Within PET-OMAD-S (machine-learned potential), lead at the germanium position in Sc3CoIn3Ge2 (space group No. 157) (1/6 substitution) is found to have a substitution energy of 1.25 eV.
Within r2SCAN, the Sr2SiF8(001) surface (space group No. 12) (4.4 Å thick layer) is found to have a computed smallest direct gap of 7.268 eV.
Co substituting for Mn in a sheet of Ca2MnI6 (1 in 4) was studied in HSE12s, where its electron affinity equals 3.26 eV.
Within optB88-vdW, a neutral N vacancy in Hf6CN2 (space group P-31m) (27-atom cell) is found to have a density of states within about 0.4 eV of the Fermi level of 0.743 states/eV per atom.
Within HSE06, As substituting for Fe in cubic BaFeO3 (space group Pm-3m) (1 in 7) (remark: doubtful: the result may have an error that comes from the set-up or the analysis) is found to have a largest spin moment on one atom of 3.712 μB.
Sc3VIr12 (space group No. 229) was studied in PBEsol, where its density of states within about 0.4 eV of the Fermi level equals 0.871 states/eV per atom and its energy of mixing from VIr3 and ScIr3 in the Pm-3m structure equals -8.138 meV/atom.
Ca3MnNiO6 (space group No. 167) was studied in r2SCAN (remark: not the ground state), where its computed widest gap near the Fermi level equals 2.274 eV and its computed gap between filled and empty levels equals 2.274 eV.
Within MS-B86bl, AgInBi (space group No. 216) is found to have a density of states within about 0.4 eV of the Fermi level of 0.518 states/eV per atom.